{"compound": "HfSn2S3Se3", "system": "neutral Sn_Se (next to 2 Hf and 1 Sn) in a sheet, 27-atom supercell, referenced to the pure elements", "method": "r2SCAN meta-GGA", "remark": "doubtful", "defect formation energy [eV]": 2.29}
{"compound": "Pt4Sn", "space_group": "C2/c", "system": "neutral Pt vacancy (11-fold site), 30-atom cell, Pt-rich", "method": "r2SCAN meta-GGA", "defect formation energy [eV]": 0.89}
{"compound": "Hf3TaN4 (hafnium tantalum nitride)", "space_group": "No. 25", "system": "neutral C_i, 32-atom supercell, referenced to the pure elements", "method": "AM05", "remark": "doubtful: it includes the strain energy of another functional's geometry", "defect formation energy [eV]": 3.96}
{"compound": "intermetallic Pt13Ag3", "space_group": "No. 38", "system": "neutral Pt_Ag (next to 2 Ag and 10 Pt), 32-atom supercell, Pt-rich conditions", "method": "HSE06 hybrid DFT", "remark": "doubtful: it includes the strain energy of another functional's geometry", "defect formation energy [eV]": 0.20}
{"compound": "Zn6S3Se2Te", "space_group": "No. 156", "system": "neutral O_i, 36-atom supercell, referenced to the pure elements", "method": "DFT-LDA", "remark": "doubtful: it includes the strain energy of another functional's geometry", "defect formation energy [eV]": -0.64}
{"compound": "intermetallic RuCo2NiAl4", "space_group": "No. 123", "system": "neutral V_Al, 32-atom supercell, referenced to the pure elements", "method": "HSE06 hybrid DFT", "remark": "doubtful: it includes the strain energy of another functional's geometry", "defect formation energy [eV]": 4.06}
{"compound": "Sc8PTe3S3", "space_group": "R-3m", "system": "neutral Sc vacancy (next to 3 S), 30-atom cell, from the pure elements", "method": "OFR2", "remark": "doubtful: it includes the strain energy of another functional's geometry", "defect formation energy [eV]": 1.17}
{"compound": "Y3Zn4Ga4", "space_group": "C2/m", "system": "neutral O interstitial, 33-atom cell, from the pure elements", "method": "SOGGA", "remark": "doubtful: it includes the strain energy of another functional's geometry", "defect formation energy [eV]": -3.54}
{"compound": "Sc10Sn3Sb3 (scandium tin antimonide)", "space_group": "No. 189", "system": "neutral Sc_Sn, 32-atom supercell, referenced to the pure elements", "method": "DFT (PBEsol)", "defect formation energy [eV]": 3.17}
{"compound": "intermetallic HfIrCoAl", "space_group": "No. 216", "system": "neutral V_Ir, 32-atom supercell, referenced to the pure elements", "method": "MACE-MPA-0 (machine-learned potential)", "defect formation energy [eV]": 2.03}
{"compound": "intermetallic Zr3Co2PdAl3", "space_group": "No. 157", "system": "neutral Pd_Zr, 27-atom supercell, referenced to the pure elements", "method": "DFT (PBEsol)", "defect formation energy [eV]": 1.16}
{"compound": "Ca3Ru4Ge4 (calcium ruthenium germanide)", "space_group": "No. 217", "system": "neutral Ge_Ca, 44-atom supercell, referenced to the pure elements", "method": "HSE06 hybrid DFT", "remark": "doubtful: it includes the strain energy of another functional's geometry", "defect formation energy [eV]": 2.52}
{"compound": "TiTa3W2N6 (titanium tantalum tungsten nitride)", "space_group": "No. 156", "system": "neutral V_N (site 1 of 6), 48-atom supercell, referenced to the pure elements", "method": "HSE06 hybrid DFT", "remark": "doubtful: it includes the strain energy of another functional's geometry", "defect formation energy [eV]": 4.21}
{"compound": "Mo3Cr2N5", "space_group": "P-6m2", "system": "neutral C interstitial, 40-atom cell, from the pure elements", "method": "DFT (PBEsol)", "defect formation energy [eV]": 4.25}
{"compound": "ordered Ga0.875Al0.125P", "space_group": "No. 6", "system": "neutral V_Ga (site 3 of 5), 32-atom supercell, referenced to the pure elements", "method": "PBEsol+D3(BJ)", "remark": "doubtful: it includes the strain energy of another functional's geometry", "defect formation energy [eV]": 4.77}
{"compound": "ordered Nb2BSn0.5Ge0.5", "space_group": "No. 187", "system": "neutral O_i, 32-atom supercell, referenced to the pure elements", "method": "HSE06 hybrid DFT", "remark": "doubtful: it includes the strain energy of another functional's geometry", "defect formation energy [eV]": -1.24}
{"compound": "MgMnVP2O8F2", "space_group": "No. 2", "system": "neutral Vac_P, 30-atom supercell, referenced to the pure elements", "method": "SOGGA", "remark": "doubtful: it includes the strain energy of another functional's geometry", "defect formation energy [eV]": 6.79}
{"compound": "Cr5MnSi2", "space_group": "P-4m2", "system": "neutral Cr-on-Si antisite, 32-atom cell, from the pure elements", "method": "r2SCAN meta-GGA", "defect formation energy [eV]": 2.43}
{"compound": "Sc5InN6", "space_group": "Pmmm", "system": "neutral Sc vacancy (site 2 of 3), 48-atom cell, from the pure elements", "method": "SCAN+rVV10", "remark": "doubtful: it includes the strain energy of another functional's geometry", "defect formation energy [eV]": 10.04}
{"compound": "YAu2Ga2", "space_group": "I4/mmm", "system": "neutral Y-on-Ga antisite, 25-atom cell, from the pure elements", "method": "DFT-LDA", "remark": "doubtful: it includes the strain energy of another functional's geometry", "defect formation energy [eV]": -0.25}
{"compound": "intermetallic Hf2Cu3Ga", "space_group": "No. 69", "system": "neutral Ga_Hf (next to 10 Cu, 2 Ga and 2 Hf), 36-atom supercell, referenced to the pure elements", "method": "r2SCAN meta-GGA", "defect formation energy [eV]": 1.00}
{"compound": "intermetallic La9ScSn2", "space_group": "No. 123", "system": "neutral H_i, 24-atom supercell, referenced to the pure elements", "method": "HSE06 hybrid DFT", "remark": "doubtful: it includes the strain energy of another functional's geometry", "defect formation energy [eV]": -0.92}
{"compound": "CuInW2O8 (copper indium tungsten oxide)", "space_group": "No. 3", "system": "neutral V_W (site 2 of 2), 24-atom supercell, referenced to the pure elements", "method": "DFT-LDA", "remark": "doubtful: it includes the strain energy of another functional's geometry", "defect formation energy [eV]": 13.40}
{"compound": "Co2Pt3Ni4", "space_group": "C2/m", "system": "neutral Co-on-Pt antisite (next to 4 Co, 6 Ni and 2 Pt), 36-atom cell, from the pure elements", "method": "r2SCAN meta-GGA", "remark": "doubtful: it includes the strain energy of another functional's geometry", "defect formation energy [eV]": 0.16}